Simulation summary

compound & symmetry & system & experiment & functional & remark & result \\
\hline
Ba7VW8O32 & P1 & - & - & r2SCAN & - & formation energy -2.8 eV/atom \\
Li3LaPt2 & P6/mmm & (10-11) surface & - & r2SCAN & - & surface energy 0.9 J/m2 \\
cubic SnZnPt & F$\bar{4}$3m & - & - & r2SCAN & - & volume 20 Å³/atom \\
orthorhombic YCaSi$_{2}$ & Amm2 & - & - & r2SCAN & - & net magnetic moment 0.0 μB/atom \\
hexagonal Au$_{3}$Co$_{2}$Hf$_{3}$ & P$\bar{6}$2m & (11$\bar{2}$0) surface & - & r2SCAN & - & surface energy 1.9 J/m2 \\
GaAlSb2 & R3m & - & - & r2SCAN & - & formation energy -0.2 eV/atom \\
orthorhombic Cu$_{4}$Bi$_{4}$Se$_{9}$ & Pnma & - & - & r2SCAN+rVV10 & - & volume 24 Å³/atom \\
trigonal Ga$_{35}$MgN$_{36}$ & P3m1 & NSP calculation & - & r2SCAN & - & volume 11 Å³/atom \\
Lu5Si3C & P63/mcm & - & - & r2SCAN & - & density 8.94 g/cm³; energy above competing phases 29 meV/atom; cohesive energy 5.53 eV/atom; states at Fermi level 0.59 per eV per atom \\
monoclinic Zr$_{2}$InTe$_{4}$ & P2/m & - & - & r2SCAN+rVV10 & - & formation energy -0.9 eV/atom \\
Tl6MgCl8 & Fm-3m & - & - & HSEsol & - & volume 33 Å³/atom \\
monoclinic Na$_{2}$CN$_{2}$ & C2/m & - & - & r2SCAN+rVV10 & - & shear modulus 26 GPa; Young's modulus 66 GPa \\
monoclinic Al$_{8}$Fe$_{3}$ & C2/c & (10$\bar{1}$) surface & - & the study of adsorption in BEEF-vdW (on RPBE's structures) & - & spread of the adsorption energy of O over BEEF-vdW's ensemble 0.33 eV; spread of the adsorption energy of N over BEEF-vdW's ensemble 0.28 eV; spread of the adsorption energy of N less that of O over BEEF-vdW's ensemble 0.21 eV \\
hexagonal RuHfP & - & - & - & r2SCAN, harmonic & - & lowest optical phonon at Γ (negative if imaginary) by r2SCAN 75 cm⁻¹; highest phonon at Γ without the LO shift by r2SCAN 363 cm⁻¹; lowest phonon among the waves that double the cell (negative if imaginary) by r2SCAN 50 cm⁻¹; most imaginary phonon (negative, or 0 if there is none) by r2SCAN 0 cm⁻¹; top of the phonon spectrum by r2SCAN 378 cm⁻¹; mean phonon frequency by r2SCAN 203 cm⁻¹ \\
MgCu3Au4 & I4/mmm & (100) surface & - & r2SCAN & - & surface energy 1.2 J/m2 \\
monoclinic HgCuF$_{5}$ & C2/m & - & - & r2SCAN & - & bulk modulus 42 GPa \\
hexagonal PtLuP & P$\bar{6}$m2 & - & - & r2SCAN & - & formation energy -1.4 eV/atom \\
monoclinic SnHgAg$_{2}$Te$_{3}$S & Cm & - & - & r2SCAN with spin-orbit coupling & - & spin splitting at the valence edge in r2SCAN 222 meV; linear coefficient of the valence edge's spin splitting in r2SCAN 2.45 eV Å; share of Rashba's pattern in the valence edge's spins in r2SCAN 50 %; share of the valence edge's spins on one axis in r2SCAN 100 %; overall share of the valence edge's spins on one axis in r2SCAN 95 % \\
TmAgTe2 & P-421m & - & - & HSE06 & 4f levels left out & theoretical band gap 1.4 eV \\
rhombohedral Pd$_{15}$P$_{2}$ & R$\bar{3}$ & - & - & r2SCAN+rVV10 & - & formation energy -0.3 eV/atom \\
cubic Ir$_{7}$Lu & Fm$\bar{3}$m & - & - & r2SCAN & - & density 21.15 g/cm³; energy above competing phases 38 meV/atom; cohesive energy 7.07 eV/atom; states at Fermi level 0.65 per eV per atom \\
MgO & - & - & band gap 7.8 eV (rock-salt, approximate) & HSE06 & - & theoretical band gap 6.7 eV \\
orthorhombic Zr$_{6}$Hf$_{3}$N & Cmc2$_{1}$ & (130) surface & - & r2SCAN & - & work function 3.1 eV \\
hexagonal In$_{9}$Ni$_{2}$ & P6/mmm & - & - & r2SCAN+rVV10 & - & bulk modulus 55 GPa \\